DFT results

*CH3CHC(C)O → *CH2CHC(C)O + *H over Ru(10-15) by RPBE//rev-vdW-DF2 (remark: not checked against measurements) => reaction energy (each species adsorbed separately) -0.09 eV
*CH3C(O)CC(CH2)O → *CH3C(O)CC(CH)O + *H over Mo(110) by rev-vdW-DF2 (remark: not checked against measurements) => reaction energy (each species adsorbed separately) -0.21 eV